| Compound | System | Functional | Remark | Result |
|---|---|---|---|---|
| elementary step SiI2N(CH3)2* → N(CH3)2* + SiI2* over Mo/Si-terminated MoSi2(110) (tetragonal phase) | - | harmonic transition-state theory on rev-vdW-DF2 | this method missed its lab check on barriers; the barrier may be far too high, as the path may not begin at the reactant's lowest pose | common logarithm of the rate constant of the back reaction in s⁻¹ per site, at 300 °C and unit coverages 5.1 |
| CdI2-type ZnBr2 on HfSe2 in antiparallel AbC BaC stacking | sites lettered from the bottom, anions in capitals, strained to a common lattice | rev-vdW-DF2 with spin-orbit coupling | not checked against measurements | valence band maximum at the Γ point with respect to the top-surface vacuum level -5.431 eV; layer-resolved VBM weight (layer 1, numbered bottom to top) 100 %; layer-resolved VBM weight (layer 2, numbered bottom to top) 0.00 %; CBM energy at the M point referenced to the top-surface vacuum level -5.117 eV; contribution of layer 1 from the bottom to the conduction band minimum 99 %; contribution of layer 2 from the bottom to the conduction band minimum 1 % |